* splitting of a free InHCl2 molecule into neutral InCl2 and H fragments: CCSD(T)//ωB97X-D3(BJ) (remark: not checked against measurements) bond dissociation energy at 0 K 2.88 eV
* gas-phase dissociation ScMe2(OH) → ScMe(OH) + CH3: PBE0-D3(BJ)//ωB97X-D3(BJ) (remark: not checked against measurements) bond dissociation energy at 0 K 2.82 eV
* splitting of a free MoCl3Br molecule into neutral MoCl2Br and Cl fragments: r2SCAN-D4//ωB97X-D3(BJ) (remark: not checked against measurements) bond dissociation energy at 0 K 3.67 eV
* gas-phase dissociation BEt2 → BEt + C2H5: r2SCAN-D4//ωB97X-D3(BJ) (remark: not checked against measurements) bond dissociation energy at 0 K 3.28 eV
* splitting of a free RhOI molecule into neutral RhO and I fragments: B2GP-PLYP-D3(BJ)//ωB97X-D3(BJ) (remark: not checked against measurements) bond dissociation energy at 0 K 2.41 eV
* splitting of a free InCl2I molecule into neutral InCl2 and I fragments: PBE0-D3(BJ)//ωB97X-D3(BJ) (remark: not checked against measurements) bond dissociation energy at 0 K 2.60 eV
* gas-phase dissociation Al(iPr)2 → Al(iPr) + iPr: r2SCAN-D4//ωB97X-D3(BJ) (remark: not checked against measurements) bond dissociation energy at 0 K 1.53 eV
* splitting of a free GeFBr3 molecule into neutral GeFBr2 and Br fragments: ωB97M-V//ωB97X-D3(BJ) (remark: not checked against measurements) bond dissociation energy at 0 K 3.07 eV